compound & case & functional & remark & result \\
\hline
Cl_Si at the CoSi2(111)/Ti(0001) coincidence interface (Si-terminated CoSi2) & one solute atom per 0.86 nm², matched at 7:12 surface cells, rotated by 10.9°, Ti strained by -2.2% and -2.2% & DFT-r2SCAN & not checked against measurements; an idealized interface, with no sites tried inside the Ti; the partner has distorted; the fracture surfaces are metastable; the host has moments that may be an artifact; the interface was relaxed in a higher electronic state; the conductor would break within itself first & free-surface segregation energy from a substitutional site in bulk CoSi2 (negative if bound) (solute on the Ti fracture surface) -5.02 eV \\
Co substituting for Si at the coincidence interface of Si-terminated CoSi2(111) with Ta-terminated WC-type TaN(0001) & one antisite atom per 0.86 nm², matched at 7:12 surface cells, rotated by 10.9°, TaN strained by -2.2% and -2.2% & DFT-r2SCAN & not checked against measurements; an idealized interface, with no sites tried inside the TaN; the conductor would break within itself first & free-surface segregation energy of an antisite atom from a substitutional site in bulk CoSi2 to the CoSi2 fracture surface (negative if bound) -0.94 eV \\